Within rVV10, C3H5N9 (space group P-1) (ε_biax = -2% in the (001) plane) is found to have a calculated band gap of 3.06 eV.